Calculated properties

With r2SCAN+rVV10, we obtain for the band of the symmetric C-H stretch of CH3 bonded to O (the lower in wavenumber of 2 such; one mode per cell) at the reacting site after the step O-H* + O-Hf(OMe)3* → (O)2Hf(OMe)2* + MeOH (earlier: Hf(OMe)4 monomer binds at O-H and loses OMe as MeOH) on OH-terminated amorphous SiO$_2$ (4.1 OH nm⁻²) (cell area 1.5 nm²) (remark: one small patch, and a learned potential made the glass; the product may have lower forms) an average length of the stretching bonds of 1.101 Å and a bond-parallel Cartesian force constant k$_∥$ between the two bonded atoms of 27.7 eV/Å². Calculations on the band of the C-C stretch of CH bonded to two C and Hf (mixed with the bend of CH bonded to two C and Hf; the higher in wavenumber of 2 such; 4 modes per cell) at the reacting site after the step O-H* + HfCp2Cl2 → O-Hf(C5H5)2Cl* + HCl on hydroxylated m-HfO$_2$($\bar{1}$11) with 2.3 terminal and 2.3 bridging OH groups per nm² (cell area 1.3 nm²) with r2SCAN+rVV10 (remark: the product may have lower forms) yield an average length of the stretching bonds of 1.415 Å, a bond-parallel Cartesian force constant k$_∥$ between the two bonded atoms of 29.1 eV/Å² and a share of the assigned vibration in the band of 80 %. Calculations on the band of the antisymmetric N-H stretch of weakly hydrogen-bonded NH2 bonded to Si (4 modes per cell) at the reacting site before the step N-H* + HfCl4 → N-HfCl3* + HCl on β-Si3N4(0001) with 6.0 NH2 and 6.0 NH per nm² (1.5 nm² cell) with r2SCAN+rVV10 yield an average length of the stretching bonds of 1.011 Å, a bond-parallel Cartesian force constant k$_∥$ between the two bonded atoms of 41.8 eV/Å² and a H···N H-bond distance of 2.24 Å. With rev-vdW-DF2, we obtain for the band of the C-H stretch of CH3 bonded to three Mo (the highest in wavenumber of 3 such; one mode per cell) at the reacting site after the step InMe3 → InMe2* + Me* on uncovered (110) face of molybdenum (cell area 1.1 nm²) (remark: the product may have lower forms) an average length of the stretching bonds of 1.121 Å. With DFT-PBEsol, we obtain for the band of the Si-H stretch of SiH3 bonded to Ge (one mode per cell) at the reacting site after the step Si2H6(g) → SiH3* + SiH3* (at two bonded surface atoms (bare Si and bare Ge)) on otherwise H-covered Si(110) (1.3 nm² cell) (remark: the product may have lower forms) an average length of the stretching bonds of 1.495 Å. Calculations on the band of the symmetric Cu-O stretch of O bonded to three Cu (mixed with the antisymmetric Ru-O stretch of O bonded to three Cu and Ru; one mode per cell) at the reacting site after the step RuO4 → RuO3* + O* on uncovered (111) face of copper (cell area 0.9 nm²) with DFT-PBEsol (remark: the product may have lower forms) yield an average length of the stretching bonds of 1.867 Å. Calculations on the band of the Hf-Cl stretch of Cl bonded to Hf (one mode per cell) at the reacting site after the step HfCl4 → HfCl3* + Cl* on clean rutile SnO$_2$(110) (cell area 1.3 nm²) with rev-vdW-DF2 (remark: the product may have lower forms) yield an average length of the stretching bonds of 2.312 Å. With DFT-PBEsol, we obtain for the band of the Mo-F stretch of F bonded to Mo (mixed with the Al-O stretch of OH bonded to two Al; one mode per cell) at the reacting site before the step O-H* + (O)2MoF4* → (O)3MoF3* + HF (earlier: MoF6 binds at O-H and loses F as HF, then the grafted group loses F as HF to another O-H) on hydroxylated (0001) surface of α-Al$_2$O$_3$ at a bridging OH coverage of 15.3 nm⁻² (cell area 1.4 nm²) an average length of the stretching bonds of 1.910 Å. Calculations on the band of the Mo-O stretch of O bonded to Mo (the higher in wavenumber of 2 such; one mode per cell) at the reacting site after the step S-H* + MoO2Cl2 → S-MoO2Cl* + HCl on Ge(100)-(2×1), with one SH and one H on each dimer, and every SH on the same side of the row (1.3 nm² cell) with r2SCAN+rVV10 (remark: the product may have lower forms) yield an average length of the stretching bonds of 1.683 Å and a bond-parallel Cartesian force constant k$_∥$ between the two bonded atoms of 49.7 eV/Å². Calculations on the band of the antisymmetric N-C stretch of CH3 bonded to N (one mode per cell) at the reacting site after the step SiMe3(NMe2) → SiMe3* + NMe2* on bare MgO(100) surface with no adsorbates (cell area 1.4 nm²) with HSE06-D3(BJ) (remark: the product may have lower forms) yield an average length of the stretching bonds of 1.431 Å. With DFT-PBEsol, we obtain for the band of the symmetric C-H stretch of CH2 bonded to C and O (3 modes per cell) at the reacting site after the step O-H* + Si(OEt)4 → O-Si(OEt)3* + EtOH on OH-terminated amorphous InGaZnO$_4$ (6.9 OH nm⁻²) (cell area 1.2 nm²) (remark: one small patch, and a learned potential made the glass; the product may have lower forms) an average length of the stretching bonds of 1.106 Å.